When interstitial H in Zr2N2Se in P63/mmc is calculated with r²SCAN with HSE06 band edges (remark: further charges may be stable), the (+1/-1) thermodynamic transition level above the valence band edge is 1.07 eV and the (+1/-1) thermodynamic transition level below the conduction band edge is 0.09 eV.